Calculated properties

Calculations on polar orthorhombic (Pca21) Hf$_{0.5}$Zr$_{0.5}$O$_2$ with Sc on 6.25% of the cation sites and compensating vacancies on 1.56% of the O sites (-2% biaxially strained (111) film, disorder represented by a single Hf$_{15}$Zr$_{15}$Sc$_2$O$_{63}$ SQS, concerted polarization flip via Pbcm as the oxygens pass between cations from one side of their plane to the other) with HSE06 on r2SCAN+rVV10 geometries yield a calculated energy band gap (at the transition state) of 4.81 eV.
With r2SCAN+rVV10 with PBEsol's Born charges and ε∞, we obtain for perovskite SrTiO$_3$ with 1 Y and 1 Ta both substituting for Ti per 8 formula units (most stable configuration found, fully relaxed, P1 symmetry, pseudocubic a ≤ b ≤ c, clamped single-domain values at 0 K) (remark: this method missed its lab check; the cell is polar, so this may be a frozen ferroelectric's response; omits the quantum motion that keeps real SrTiO3 non-polar) a directionally averaged static relative permittivity ε$_r$ of 67.8, an a-axis static dielectric constant of 80.5, an ε$_b$(0) of 81.8 and an ε$_c$(0) of 41.1.